With RPBE at r²SCAN's lattice, we obtain for a Be_Si center in diamond cubic elemental silicon (Fd-3m) (charge -1, C3v but nearly Td symmetry) a mean bond length d_Be–Si from the defect Be to its 3 nearest Si atoms (64-atom host supercell) of 2.198 angstrom.